Computed values

the reaction SiH3CH2CHCH2* → SiH2CH2CHCH2* + H* on Ni/Si-terminated NiSi(111) | rev-vdW-DF2 (remark: this method missed its lab check) | activation energy from the adsorbed reactant: 0.19 eV | E_TS − E(gas-phase reactant): -1.54 eV
reaction Mo(CH2CHCH2)Cp(CO)2* → Mo(CH2CHCH2)(CO)2* + (Cp)* on Mo(110) precovered with 11.4 H per nm², periodic surface cell of 1.75 square nanometres | RPBE//rev-vdW-DF2 (remark: an adsorbed state may be short-lived; a lower path may have been missed; only an estimate, as no saddle converged; DFT didn't follow the whole path) | activation energy from the adsorbed reactant: 3.62 eV
decomposition CH2* → CH* + H* over Ni-terminated δ-Ni2Si(100), indexed with b < a < c | r2SCAN+rVV10//rev-vdW-DF2 (remark: the same calculation in rev-vdW-DF2 missed its lab check) | activation energy from the adsorbed reactant: 0.89 eV
ring scission of cyclo[CCCCHCHCH]* giving the open chain CCHCHCHCC* on Al-terminated RuAl(100) | RPBE//rev-vdW-DF2 (remark: only an estimate, as no saddle converged) | activation energy from the adsorbed reactant: 2.41 eV
the reaction Ru(cyclo[C(CHCH3)CHCHCHCH])* → Ru* + cyclo[C(CHCH3)CHCHCHCH]* on Ru(10-11) | optB88-vdW//rev-vdW-DF2 (remark: the same calculation in rev-vdW-DF2 missed its lab check) | activation energy from the adsorbed reactant: 0.34 eV
SiCl2I2_ad → SiCl2I_ad + I_ad on TiSi2(021) (C49 phase, Si termination, axes b > c > a) | RPBE//rev-vdW-DF2 (remark: the reactant is unbound in this method, so this means little) | activation energy from the adsorbed reactant: 0.06 eV
the reaction Mo((CH3)3CNH)(NH2)* → Mo((CH3)3CNH2)(NH)* on Mo/N-terminated β-Mo2N(001) | RPBE//rev-vdW-DF2 (remark: the program warned about an electronic state) | activation energy from the adsorbed reactant: 1.74 eV
reaction ScCl* → Sc* + Cl* on Al/Sc-terminated Al3Sc(111) precovered with 13.8 Al per nm², periodic surface cell of 1.16 square nanometres | r2SCAN+rVV10//rev-vdW-DF2 (remark: the same calculation in rev-vdW-DF2 missed its lab check on clean surfaces' barriers) | activation energy from the adsorbed reactant: 1.48 eV | reverse reaction barrier with respect to separately adsorbed products: 0.10 eV | transition-state energy relative to that on the clean surface, both referenced to the gas phase: 0.88 eV